Computed values

When a free-standing (110) film of 8 cation layers cut from monoclinic (P21/c) ZrO2 (with 3 H2O taken up on each face per 39 Å² cell) is calculated with r²SCAN+rVV10 (remark: not checked against measurements), the surface stress along the cell's 5.29 Å edge (positive if tensile) is 0.91 N/m, the surface stress perpendicular to the cell's 5.29 Å edge (positive if tensile) is 0.36 N/m and the magnitude of the shear surface stress along the cell's 5.29 Å edge is 0.44 N/m.